{"compound": "HfO2 containing a three-coordinate vacancy with Δμ(O) set to −1.9 eV", "method": "VASP (HSE06 single points, Freysoldt)", "remark": "Fermi level 2 eV below the conduction edge", "formation energy [eV]": 4.33}